Simulation summary

| crystal | space group | theory | result |
|---|---|---|---|
| Ti-Mn-Ir-Al compound TiMn3Ir2Al2 | P-4m2 | r²SCAN + SOC | iridium orbital moment m_orb for S ∥ c 0.028 μ_B |
| BaEuAg2Te2F2 | P4mm | r²SCAN + SOC | europium orbital moment m_orb for S ∥ c -0.009 μ_B; Eu orbital magnetic moment (spin quantization axis along a) -0.011 μ_B |
| Ba-Fe-Zn-Ga compound BaFeZnGa2 | P4/mmm | r²SCAN + SOC | iron orbital moment m_orb for S ∥ c 0.046 μ_B; Fe orbital magnetic moment (spin quantization axis along a) 0.047 μ_B |
| Ba6PtRu2O12Cl2 | P-3m1 | r²SCAN + SOC | μ_orb of Pt (spins ∥ [−0.06 −0.12 1]) 0.024 μ_B; μ_orb of Ru (spins ∥ [−0.06 −0.12 1]) -0.012 μ_B; Ru orbital magnetic moment (spin quantization axis along a) -0.021 μ_B |
| NiPd6Ag2 | Fmmm | r²SCAN + SOC | μ_orb of Ni (spins ∥ [1 −0.03 0.77]) 0.075 μ_B; μ_orb of Ni (spins ∥ [1 −0.03 −0.15]) 0.079 μ_B |
| magnesium manganese boride MgMnB14 | Imma | r²SCAN + SOC | m_orb(Mn) for M ∥ b 0.002 μ_B; manganese orbital moment m_orb for S ∥ c 0.001 μ_B |
| Ba3FeSbO7 | I4mm | r²SCAN + SOC | iron orbital moment m_orb for S ∥ c 0.020 μ_B; orbital moment μL of Fe with magnetisation parallel to [110] 0.019 μ_B |
| potassium gadolinium sulfide KGdS2 | R-3m | r²SCAN + SOC | μ_orb of Gd (spins ∥ [0.05 0.10 1]) 0.018 μ_B; Gd orbital magnetic moment (spin quantization axis along a) 0.017 μ_B |
| cobalt chromium selenide CoCrSe3 | Cmc21 | r²SCAN + SOC | chromium orbital moment m_orb for S ∥ c -0.003 μ_B; Cr orbital magnetic moment (spin quantization axis along a) -0.010 μ_B |
| Mn-Ni-Pt compound Mn2NiPt9 | P4/mmm | r²SCAN + SOC | manganese orbital moment m_orb for S ∥ c 0.024 μ_B; nickel orbital moment m_orb for S ∥ c 0.044 μ_B; Mn orbital magnetic moment (spin quantization axis along a) 0.026 μ_B; Ni orbital magnetic moment (spin quantization axis along a) 0.046 μ_B |
| nickel manganese selenide NiMnSe4 | P2/m | r²SCAN + SOC | μ_orb of Mn (spins ∥ [−0.45 0 1]) 0.029 μ_B; m_orb(Mn) for M ∥ b 0.022 μ_B |
| Zr-Ti-Fe compound Zr4TiFe5 | P4/mmm | r²SCAN + SOC | titanium orbital moment m_orb for S ∥ c -0.022 μ_B; Ti orbital magnetic moment (spin quantization axis along a) -0.028 μ_B |